compound & case & functional & remark & energy of the transition state relative to the gas-phase reactant [eV] \\
\hline
elementary step IrCl(CO)3* → IrCl(CO)2* + CO* on Ir(111) at an Al precoverage of 11.6 nm⁻² & 1.03 nm² cell & optB88-vdW//rev-vdW-DF2 & the same calculation in rev-vdW-DF2 missed its lab check on clean surfaces' barriers; the search may have missed a lower arrangement of the layer; the path may rise further; only an estimate, as no saddle converged; further bonds break past the saddle & 0.00 \\